1. CdZn2S3 (100) (Imm2), 7.7 Å film: DFT (r2SCAN) surface energy per unit area 0.49 J m-2
2. Ag7Cu3 (110) (P4mm), 8.0 Å film: PET-OMAD-S (machine-learned potential) surface energy per unit area 1.26 J m-2
3. V3B2 (101) (P4/mbm), 5.3 Å film: hybrid DFT (HSE06) (remark: doubtful: it includes the strain energy of another functional's geometry) surface energy per unit area 4.25 J m-2
4. IrRh2CoAl4 (11-20) (R-3m), 4.2 Å film: DFT (r2SCAN) surface energy per unit area 2.17 J m-2
5. IrPTe (001) (P2_1/c), 9.1 Å film: DFT (r2SCAN) surface energy per unit area 1.05 J m-2
6. HNiOCl (010) (R3m), 8.1 Å film: SevenNet-l3i5 (machine-learned potential) surface energy per unit area 0.45 J m-2
7. Y2ZnAl (110) (Fm-3m), 7.5 Å film: hybrid DFT (HSE06) (remark: doubtful: it includes the strain energy of another functional's geometry) surface energy per unit area 1.19 J m-2
8. PdNi4 (C2/m), (100) surface, 3.6 Å film: DFT (r2SCAN) (remark: doubtful: it includes the strain energy of another functional's geometry) surface energy per unit area 2.11 J m-2